Simulation summary

rev-vdW-DF2 gives PtSe8Sn3 (C2/m, No. 12) (-0.5% biaxial strain in the (001) plane) an a-axis lattice constant of 11.71 Å, a b lattice parameter of 7.631 Å, a lattice parameter c of 6.666 Å, a crystallographic density D_x of 6.596 g cm⁻³, an average nearest-neighbor distance ⟨d_NN⟩ of 2.615 Å and a shortest bond length from Pt to its first coordination sphere of 2.535 Å.
r2SCAN gives Al3In3P2Sb4 (P3m1, No. 156) an a-axis lattice constant of 4.353 Å, a lattice parameter c of 21.26 Å, a crystallographic density D_x of 4.638 g cm⁻³, an average nearest-neighbor distance ⟨d_NN⟩ of 2.574 Å, a shortest bond length from Sb to its first coordination sphere of 2.667 Å and a maximum first-shell Sb–neighbour separation r_max of 2.836 Å.
PBE predicts that rock-salt europium monoxide has an a-axis lattice constant of 5.057 Å, a crystallographic density D_x of 8.628 g cm⁻³, an average nearest-neighbor distance ⟨d_NN⟩ of 2.528 Å, a shortest bond length from Eu to its first coordination sphere of 2.528 Å and a maximum first-shell Eu–neighbour separation r_max of 2.528 Å. Measurements on it find a = 5.144 Å (298.15 K) and a density of 8.2 g/cm³.
PBE gives ScCrB4 (Pbam) an a-axis lattice constant of 5.811 Å, a b lattice parameter of 11.21 Å and a lattice parameter c of 3.301 Å.
PBE predicts that Hf2Ti2C3N (R-3m) (-3% uniaxial strain along [0001]) has an a-axis lattice constant of 3.198 Å, a lattice parameter c of 29.87 Å, a crystallographic density D_x of 9.469 g cm⁻³, an average nearest-neighbor distance ⟨d_NN⟩ of 2.212 Å, a shortest bond length from Hf to its first coordination sphere of 2.216 Å and a maximum first-shell Hf–neighbour separation r_max of 2.288 Å.
PBE predicts that HfO8Si2Sn (I-4m2, No. 119) has an a-axis lattice constant of 6.610 Å, a lattice parameter c of 6.051 Å, a crystallographic density D_x of 6.046 g cm⁻³ and an average nearest-neighbor distance ⟨d_NN⟩ of 1.722 Å.
PBE+D3(BJ) predicts that InGe2TaTe8 (Cm) (+1.5% uniaxial strain along [010]) has an a-axis lattice constant of 15.21 Å, a b lattice parameter of 3.977 Å, a lattice parameter c of 11.28 Å, a crystallographic density D_x of 7.134 g cm⁻³, an average nearest-neighbor distance ⟨d_NN⟩ of 2.757 Å and a shortest bond length from In to its first coordination sphere of 2.830 Å.
PBEsol gives BaSrTi2O6 (BST50) (Amm2, No. 38) an a-axis lattice constant of 3.924 Å, a b lattice parameter of 7.857 Å, a lattice parameter c of 7.942 Å, a crystallographic density D_x of 5.652 g cm⁻³ and an average nearest-neighbor distance ⟨d_NN⟩ of 2.081 Å.